PBEsol ΔSCF on r2SCAN+rVV10 geometries run on α-cristobalite SiO2(101) with 4.9 single silanols per nm², C atom (in C9H22N3, which has no bond to the surface; bonded to 3 H and C; one of 4 alike) of reacted N,N'-diisopropyl-N'',N''-dimethylguanidine (turned into C9H22N3 (with H from the slab, with no bond to the surface)), coverage 0.61 per nm² (remark: not checked against measurements; other products may be lower) finished: core-level C 1s binding-energy shift (relative to C bonded to 3 H and C in gaseous Hguan, 1.52 Å from its heavy neighbour) = 0.89 eV
PBEsol ΔSCF on r2SCAN+rVV10 geometries run on Ru(0001) surface with a monolayer of hydrogen adsorbed at fcc hollow sites, C atom (bonded to 2 C, and to 2 Ru of the surface) of intact adsorbed 3-hexyne, adsorbate coverage of 0.99 per nm² (remark: not checked against measurements; at best metastable, as a reacted form is lower; a bond of the surface opens) finished: core-level C 1s binding-energy shift (relative to C bonded to 2 C in gaseous hexyne, after adding the adsorbate-free surface's work function) = -0.93 eV
PBEsol ΔSCF on r2SCAN+rVV10 geometries run on a-HfO2 (6.7 OH/nm²), C atom (bonded to 3 H and C) of intact adsorbed butanal, adsorbate coverage of 0.84 per nm² (remark: not checked against measurements; one small patch, and a learned potential made the glass; a bond of the surface opens) finished: core-level C 1s binding-energy shift (relative to C bonded to 3 H and C in gaseous butanal) = -1.19 eV
r2SCAN ΔSCF on r2SCAN+rVV10 geometries run on Mo(110), with half a layer of O in threefold hollows (2×1), C atom (bonded to 3 H and Al; one of 2 alike) of intact adsorbed AlMe3, coverage 0.89 per nm² (remark: not checked against measurements; at best metastable, as a reacted form is lower) finished: shift in C 1s binding energy from that of C bonded to 3 H and Al in gaseous trimethylaluminum (TMA), after adding the surface's pre-adsorption work function = -1.34 eV, initial-state part of the C 1s shift (relative to C bonded to 3 H and Al in gaseous AlMe3, after adding the adsorbate-free surface's work function) = 0.20 eV, final-state (screening) part of the C 1s shift (relative to C bonded to 3 H and Al in gaseous AlMe3, after adding the adsorbate-free surface's work function) = -1.54 eV
r2SCAN ΔSCF on r2SCAN+rVV10 geometries run on Si(100)-(2×1), with one F on each dimer atom, C atom (in C7H5CoO2; bonded to O and Co) of reacted CoCp(CO)2 (inserted into a surface Si-Si bond), coverage 0.85 per nm² (remark: not checked against measurements; other products may be lower; less sure, as electrons probably drifted into a level that the hole pulls down) finished: core-level C 1s binding-energy shift (relative to C bonded to O and Co in gaseous CoCp(CO)2) = -0.52 eV, final-state (screening) part of the C 1s shift (relative to C bonded to O and Co in gaseous CoCp(CO)2) = -1.59 eV